When MeCp adsorbed on Al-terminated D023-ZrAl3(110) is calculated with RPBE//rev-vdW-DF2 (remark: the same calculation in rev-vdW-DF2 missed its lab check), the formation energy w.r.t. CH4(g) + H2(g) is 6.81 eV.